Calculations on a Ga-site vacancy close to the Al2O3/In0.5Ga0.5As(001) interface (As-terminated substrate) (2.4 Å deep in In0.5Ga0.5As, measured from interface 1 (upper As-terminated (001) face of In0.5Ga0.5As against Al2O3), 4 As neighbours) with r2SCAN meta-GGA (remark: one site in one model; one charge is only metastable; includes a wider rearrangement of the stack; the carrier is trapped on other atoms nearby; not converged with the cell's size; the same calculation in HSE06 missed its lab check) yield a (-1/-2) charge transition level above the VBM of In0.5Ga0.5As of 0.65 eV and a (-2/-3) charge transition level above the VBM of In0.5Ga0.5As of 0.40 eV.